Simulation summary

| crystal | space group | case | method | remark | result |
|---|---|---|---|---|---|
| HfIn | Pm-3m | - | vdW-DF-cx | - | volume 21 Å³ per atom |
| WMoRh6 | P-6m2 | - | WC | - | density of states within about 0.2 eV of the Fermi level 0.810 states/eV per atom |
| TaNbMo2C2 | P3m1 | P3m1 order with 30% unlike pairs | LDA | - | density 10.59 g/cm³; mean distance to the nearest neighbour 2.124 Å; lattice constant a 3.065 Å; lattice constant c 18.87 Å |
| NbN | Fm-3m | - | revPBE | doubtful | density of states within about 0.2 eV of the Fermi level 0.451 states/eV per atom |
| ZrMoN2 | P-3m1 | - | PBE | - | density of states within about 0.2 eV of the Fermi level 0.325 states/eV per atom; mean Fermi velocity 3.483 10⁵ m/s |
| Cd4Se3S | Pm-3m | +1% biaxial strain in the (001) plane | PET-OMAD-S (machine-learned potential) | - | energy relative to the unstrained cell 1.898 meV/atom; mean in-plane stress, positive in tension 1.359 GPa |
| Sn2Hf4C3Ge3 | P3m1 | - | LDA | - | density of states within about 0.4 eV of the Fermi level 0.445 states/eV per atom |
| Rb2WCl6 | Fm-3m | - | PBE | - | density of states within about 0.2 eV of the Fermi level 1.338 states/eV per atom; shear modulus (Hill average) 5.26 GPa; Young's modulus (Hill average) 13.58 GPa; elastic constant C11 15.98 GPa; elastic constant C12 8.19 GPa; elastic constant C44 6.43 GPa |